{"formula": "Cs3Na3As2", "sg": "P3m1", "xc": "SG4", "volume [Å³/atom]": 38.2}
{"formula": "V10Cr", "sg": "C2/m", "xc": "MACE-MPA-0 (machine-learned potential)", "energy of formation [eV/atom]": -0.02}
{"formula": "C14H16Cu2N8S4", "sg": "P-1", "case": "1.5 GPa", "xc": "MN15", "net moment [μB/atom]": 0.05}
{"formula": "Pb7Se6Te", "sg": "R3m", "xc": "HSE06", "calculated smallest direct gap [eV]": 1.694}
{"formula": "C2N4O4Te3", "sg": "C2/c", "xc": "r2SCAN+D3(BJ)", "density [g/cm³]": 3.833, "mean distance to the nearest neighbour [Å]": 1.515, "lattice constant a [Å]": 14.13, "lattice constant b [Å]": 9.108, "lattice constant c [Å]": 8.749, "β of the conventional cell [°]": 125.8}
{"formula": "MgTa2O6", "sg": "P42/mnm", "case": "uniaxial [110] strain of +3%, laterally clamped", "xc": "HSE06", "mean distance to the nearest neighbour [Å]": 1.991, "shortest distance from Ta to its first shell of neighbours [Å]": 1.959, "longest distance from Ta to its first shell of neighbours [Å]": 2.032}
{"formula": "Hf3VO8", "sg": "P-4m2", "xc": "r2SCAN", "net moment [μB/atom]": 0.08}
{"formula": "NiAs-type BaO", "sg": "P63/mmc", "case": "-1.6% biaxial strain in the (11-20) plane", "xc": "PBEsol", "onset of strong absorption (10 per μm) [eV]": 3.678, "reflectance at 589 nm [%]": 16.29, "refractive index at 589 nm": 2.354, "extinction coefficient at 589 nm": 0.000, "refractive index at 193 nm": 2.401, "extinction coefficient at 193 nm": 1.232, "experiment": "unstrained BaO (cubic, Fm-3m): refractive index = 1.9841 (single crystal, at 589 nm, 298 K)"}
{"formula": "Nb2TiZr2N5", "sg": "R3m", "xc": "MACE-MPA-0 (machine-learned potential)", "lowest optical phonon at the zone centre (negative if imaginary) [cm⁻¹]": 75.87}
{"formula": "InCuAl2O4", "sg": "P-6m2", "xc": "PBEsol", "bulk modulus [GPa]": 166}
{"formula": "CSe2", "sg": "P42/mnm", "xc": "r2SCAN+D3(BJ)", "volume [Å³/atom]": 30.7}
{"formula": "BaLaFeAsO6", "sg": "Cm", "xc": "HSE06", "largest spin moment on one atom [μB]": 3.658}
{"formula": "SrMnWO6", "sg": "P312", "xc": "DSH", "net moment [μB/atom]": 0.33}
{"formula": "Rb2GeH5F", "sg": "I4mm", "xc": "r2SCAN", "energy of formation [eV/atom]": -0.61}
{"formula": "Mn5Ni", "sg": "Amm2", "xc": "r2SCAN", "density [g/cm³]": 8.891, "mean distance to the nearest neighbour [Å]": 2.414, "lattice constant a [Å]": 3.937, "lattice constant b [Å]": 2.449, "lattice constant c [Å]": 12.91, "mean distance from the Ni site to its 12 nearest neighbours [Å]": 2.452}
{"formula": "Ta3NbSn2S12", "sg": "P1", "xc": "HSE06", "calculated smallest direct gap [eV]": 1.188}